Calculated properties

Calculations on Al2BN3 [I-4m2] with HSE06@PBE yield a calculated Eg of 4.31 eV.